Calculations on InSbS3 (C2/m) with r²SCAN+D3(BJ)-ATM yield a calculated smallest direct gap of 1.554 eV.